DFT results

Compound, Symmetry, Method, DOS near E_F (about ±0.4 eV) [states/eV per atom]
Sr2AuSb, P4/mmm, SOGGA, 0.331